Computed values

vacuum-separated ZrO2 (100) slab containing 6 cation layers and constructed from the monoclinic structure (space group P21/c), with 2 NH in place of 2 O per face in a 28 Å² surface unit cell by LDA on r2SCAN+rVV10 geometries (remark: not checked against measurements) => surface energy (mean of both faces, relative to the crystal and free NH3 and H2O at 0 K) 2.71 J/m2, energy relative to the bulk monoclinic (P21/c) phase and free NH3 and H2O at 0 K 779.7 meV per cation, energy change from the bare film (per O replaced by NH, taking up NH3 and giving off H2O, negative if favorable) 0.768 eV